Computed values

NbO(PO4) in P4/n, wavelength: 589 | HSE06 | refractive index at 589 nm on HSE06's bands: 1.93 | birefringence at 589 nm on HSE06's bands: 0.107